First-principles data

According to LC-ωPBE, a near-interface Ga dangling bond with three N back-bonds at SiO$_{2}$ on both polar faces of GaN (0.7 Å into the GaN from interface 1, the Ga face, (0001), of GaN against SiO2, total charge 0, reaction: Ga• + H2S → Ga-SH + H) (remark: one path at one site in one model; the dangling bond's spin starts on another atom; a route with other bond changes is lower; the released atom ends up bonded, not free; not checked against measurements) has a ΔE$_{TS}$ vs. DB⁰ + H$_{2}$S(g) of 2.04 eV.